## Y6Mg5Zn (space group Cmmm)
DFT (r2SCAN) results
interband part of Im ε(ω) at a photon energy of 0.5 eV: 29
interband part of Im ε(ω) at a photon energy of 0.75 eV: 20
interband part of Im ε(ω) at a photon energy of 1 eV: 17
interband part of Im ε(ω) at a photon energy of 1.25 eV: 18
interband part of Im ε(ω) at a photon energy of 1.5 eV: 21
interband part of Im ε(ω) at a photon energy of 2 eV: 17

## La2Cu2Au (space group C2/m)
DFT (r2SCAN) results
interband part of Im ε(ω) at a photon energy of 3 eV: 9.2
interband part of Im ε(ω) at a photon energy of 5 eV: 4.8